When rhombohedral Pd$_{6}$Cu in R$\bar{3}$ is calculated with EAM (force field), the volume is 14.4 Å^3/atom.
When CrAg3Se4 in P-43m is calculated with TASK, the magnetic moment per atom is 0.13 Bohr magnetons per atom.
When trigonal Au$_{5}$Ag$_{4}$Bi in P3m1 is calculated with HSE06, the volume is 21.3 Å^3/atom.
We ran BEEF-vdW on trigonal TiMo$_{3}$S$_{6}$Te$_{2}$ in P3m1 (+0.8% biaxial strain in the (0001) plane) and found that its near-Fermi-level density of states (DOS, window half-width ≈ 0.4 eV) is 0.275 states/eV per atom, its strain-induced change in total energy is 1.432 meV/atom and its avg. in-plane stress (+ = tension) is 1.483 GPa.